zinc, (0001) film, ~7 Å thick, outermost Zn replaced by Hg | PBE | computed band gap 0.0 eV
cubic TaRu3 in Pm-3m, (111)-oriented surface, film thickness 6.7 Å | r2SCAN | mean distance to the nearest neighbour 2.665 Å | distance between the film's outermost nuclei 4.356 Å | shortest distance between two atoms 2.630 Å
monoclinic W6C5 in C2/m, (110)-oriented surface, film thickness 13.1 Å | PBEsol | density of states within about 0.2 eV of the Fermi level 0.390 states/eV per atom
hexagonal perovskite rubidium nickel chloride, neutral Ni vacancy defect (VNi), supercell of 30 atoms | HSE06 | computed widest gap near the Fermi level 3.013 eV | computed gap between filled and empty levels 0.264 eV | net spin moment of the cell 8 μB | largest spin moment on one atom 1.587 μB
cubic Hf4CN3 in Pm-3m, neutral Hf vacancy defect (VHf) (next to 6 N), supercell of 32 atoms | PBE | density of states within about 0.4 eV of the Fermi level 0.225 states/eV per atom
hexagonal ordered Ta0.25Nb0.75N in P-6m2, neutral N vacancy defect (VN) (next to 6 Nb), supercell of 32 atoms | PBE | density of states within about 0.4 eV of the Fermi level 0.336 states/eV per atom
monoclinic Ti3CN2 in C2/m, (100)-oriented surface, film thickness 13.5 Å | PBEsol | work function 3.7 eV
MgZnO2 in P3m1, Cu substituting for Mg (site 1 of 3), 1 in 9 | HSEsol | computed gap between filled and empty levels 2.729 eV | net spin moment of the cell 1 μB | largest spin moment on one atom 0.779 μB
In3Al2GaS3Se3, sheet | PBEsol (remark: doubtful: the cell and its end members may not have kept one structure) | energy of mixing from InGaSSe and InAlSSe as such sheets -1.938 meV/atom
orthorhombic TiVGe4 in F222, neutral Ti antisite on the vanadium site (Ti_V), relative to the pure elements, supercell of 36 atoms | AM05 (remark: doubtful: it includes the strain energy of another functional's geometry) | formation energy -0.9 eV
hexagonal ordered Zr0.5Ti0.5As in P-6m2 | WC | density of states within about 0.4 eV of the Fermi level 0.426 states/eV per atom
RuCo3Si4 in R3, Bi substituting for Si (next to 5 Co, 2 Ru and 6 Si), 25% Bi | PBE | lattice constant c 8.294 Å | mean distance from the doped site to its 13 nearest neighbours 2.896 Å | change in volume per atom 20.22 %
monoclinic Te5Se in C2, substitutional Bi impurity at the Se site (BiSe), substituted fraction x = 1/6 | r2SCAN (remark: doubtful) | substitution energy 0.0 eV
orthorhombic TiIrO4 in Cmmm, (010)-oriented surface, film thickness 9.7 Å | revPBE | density of states within about 0.2 eV of the Fermi level 0.477 states/eV per atom
trigonal ordered Sn0.5Si0.5C in P3m1, neutral Sn antisite on the Si site (SnSi) (site 3 of 3), supercell of 36 atoms | PBEsol | mean outward shift of the defect site's first shell of neighbours 0.211 Å | largest shift of a host atom 0.214 Å
trigonal ordered HfS0.5Se0.5Te in P3m1, substitutional P impurity at the S site (PS), substituted fraction x = 1/4 | optB88-vdW | density of states within about 0.4 eV of the Fermi level 0.200 states/eV per atom
corundum-type rhodium(III) oxide, neutral O self-interstitial (O_i), Rh-rich limit, 40-atom supercell | SevenNet-0 (machine-learned potential) | formation energy 3.1 eV
CdCl2 in R-3m, sheet, 3 layers | r²SCAN+D3(BJ) | ionization potential 8.3 eV
YPtGa3 in I-4m2, Zn substituting for Ga (5-fold site), 1 in 15 | PBEsol | substitution energy 0.4 eV
Si3GeS4Se4 in P1 | LDA | volume 23 Å³/atom
InAl3AsPSb2 in Pmm2 | r2SCAN | lattice constant a 4.235 Å | lattice constant b 8.404 Å | lattice constant c 5.991 Å
trigonal ordered GaP0.5As0.5 in P3m1, neutral Ga vacancy defect (VGa) (next to 1 As and 3 P), supercell of 36 atoms | PBE | mean outward shift of the defect site's first shell of neighbours -0.111 Å | largest shift of a host atom 0.353 Å
trigonal InGa2N3 in P3m1, neutral Ga vacancy defect (VGa) (site 4 of 4), supercell of 36 atoms | B3LYP | computed widest gap near the Fermi level 0.896 eV | computed gap between filled and empty levels 0.896 eV | net spin moment of the cell 2.998 μB | largest spin moment on one atom 0.513 μB
hexagonal diamond Si in P63/mmc, (10-10) surface, 13.3 Å film, hydrogen-capped | HSEsol | computed smallest direct gap 1.294 eV [experiment: bulk Si (Fd-3m): smallest direct gap 3.4 eV (300 K)]
Zn2PCl, sheet | HSE06@PBE | computed band gap 1.1 eV
orthorhombic TiTaO4 in Pmma | PET-OMat-S (machine-learned potential) (remark: doubtful: it relaxed to a cell whose proportions differ from the given one's by over 8%) | volume 19 Å³/atom
orthorhombic TaWN2 in Pmn2_1, (100)-oriented surface, film thickness 4.6 Å | r2SCAN (remark: doubtful: it includes the strain energy of another functional's geometry) | surface energy 1.5 J/m2
monoclinic Al2Ga4P2As3Sb in Cm | r2SCAN | formation energy -0.4 eV/atom
trigonal Ni2In3 in P-3m1, neutral B interstitial (B_i), supercell of 30 atoms | r2SCAN | density of states within about 0.4 eV of the Fermi level 0.286 states/eV per atom
rock-salt CdS in Fm-3m, (001) surface, 10.8 Å film | PBEsol | mean distance to the nearest neighbour 2.643 Å | distance between the film's outermost nuclei 8.227 Å | shortest distance between two atoms 2.610 Å
BaMn2P2 in I4/mmm, (101) surface, 10.8 Å film | vdW-DF-C09 | work function 3.7 eV
rock-salt magnesium oxide, substitutional Sb impurity at the Mg site (SbMg), substituted fraction x = 1/16 | PBEsol | net spin moment of the cell 0.969 μB | largest spin moment on one atom 0.191 μB